First-principles data

Calculations on BaNbF6 [R-3] with DFT-r2SCAN yield a V/N of 14.7 Å3/atom. With DFT-r2SCAN, we obtain for FeAlB [Cmcm] a V/N of 10.1 Å3/atom.